bare W(110) slab, surface W atom (bonded to H and 10 W, and to C of the adsorbate; level with the adsorbate-free surface's top heavy atom) beside intact adsorbed pyridine, surface coverage 0.88 nm⁻² by r²SCAN ΔSCF on r²SCAN+rVV10 geometries (remark: its lab check passed, but had no case like this) -> core-level W 4f7/2 binding energy (from the Fermi level, calibrated to one measured line) 31.15 eV, core-level W 4f7/2 binding-energy shift (relative to the substrate's own line) -0.24 eV, initial-state part of the W 4f7/2 shift (relative to the substrate's own line) -0.11 eV, final-state (screening) part of the W 4f7/2 shift (relative to the substrate's own line) -0.13 eV